Calculated properties

rev-vdW-DF2 gives CdSnI₃Br (#8) a mean spacing of the layers of 6.813 Å.
PBE+D3(BJ) gives ordered Mo₀.₅W₀.₅S₂ (#12) a mean spacing of the layers of 6.049 Å.
r²SCAN+D3(BJ) gives indium gallium selenide (In₅GaSe₆) (#8) a mean spacing of the layers of 8.390 Å.
PBE+D3(BJ) gives InSb3Te6 (Cm) a mean spacing of the layers of 9.864 Å.
r²SCAN+D3(BJ) predicts that ordered W₀.₅Mo₀.₅STe (#8) has a mean spacing of the layers of 6.859 Å.
PBE+D3(BJ) predicts that Hf₃SSe₂Te₃ (#8) has a mean spacing of the layers of 6.340 Å.
PBE+D3(BJ) gives TiSnPtSe6 (Cm) a mean spacing of the layers of 5.764 Å.
PBE+D3(BJ) predicts that ordered Hf₀.₅Zr₀.₅SeTe (#6) has a mean spacing of the layers of 6.359 Å.
PBE+D3(BJ) predicts that BiSb₃STe₅ (#8) has a mean spacing of the layers of 6.198 Å.
PBE+D3(BJ) gives vanadium tantalum telluride (VTaTe₄) (#10) a mean spacing of the layers of 6.475 Å.
PBE+D3(BJ) predicts that HfZrSe4 (C2/m) has a mean spacing of the layers of 6.057 Å.
PBE+D3(BJ) predicts that NbS₂Cl₂ (#12) has a mean spacing of the layers of 6.135 Å.
rev-vdW-DF2 predicts that ordered Sn₀.₅Ge₀.₅Bi₂Te₄ (#12) has a mean spacing of the layers of 13.87 Å.
r²SCAN+D3(BJ) gives WMoS2Se2 (Pm) a mean spacing of the layers of 6.331 Å.
PBE+D3(BJ) predicts that tin platinum sulfide (SnPtS₄) (#12) has a mean spacing of the layers of 5.572 Å.
PBE+D3(BJ) gives hafnium tin selenide (HfSnSe₄) (#10) a mean spacing of the layers of 6.018 Å.
r²SCAN+rVV10 predicts that ordered MoTe₁.₅S₀.₅ (#8) has a mean spacing of the layers of 7.007 Å.
rev-vdW-DF2 predicts that Ge2BiSb3Te8 (Pm) has a mean spacing of the layers of 13.81 Å.
PBE+D3(BJ) predicts that CdBiO₂Cl (#11) has a mean spacing of the layers of 5.985 Å.
PBE+D3(BJ) predicts that niobium tungsten sulfide (NbWS₄) (#6) has a mean spacing of the layers of 5.909 Å.
PBE+D3(BJ) gives PdTa₂S₃Se₃ (#8) a mean spacing of the layers of 5.922 Å.
PBE+D3(BJ) gives SnPtSSe₃ (#6) a mean spacing of the layers of 5.344 Å.
PBE+D3(BJ) predicts that BiTaS₂Se₂ (#8) has a mean spacing of the layers of 6.028 Å.
rev-vdW-DF2 predicts that GeBiSbTe₄ (#11) has a mean spacing of the layers of 13.77 Å.
PBE+D3(BJ) gives TiSnS₂Se₂ (#6) a mean spacing of the layers of 5.728 Å.
PBE+D3(BJ) predicts that ordered Sb₂S₀.₅Se₀.₅Te₂ (#8) has a mean spacing of the layers of 9.662 Å.
PBE+D3(BJ) gives MoSSe (#6) a mean spacing of the layers of 6.214 Å.
PBE+D3(BJ) gives ScBi₂SbTe₆ (#8) a mean spacing of the layers of 10.06 Å.
r²SCAN+D3(BJ) predicts that Hf3ZrSe8 (C2/m) has a mean spacing of the layers of 6.191 Å.
PBE+D3(BJ) predicts that ordered Hf₀.₅Ti₀.₅SSe (#8) has a mean spacing of the layers of 5.842 Å.
PBE+D3(BJ) predicts that tantalum molybdenum sulfide (TaMoS₄) (#12) has a mean spacing of the layers of 5.960 Å.
rev-vdW-DF2 gives titanium molybdenum telluride (TiMoTe₄) (#12) a mean spacing of the layers of 6.842 Å.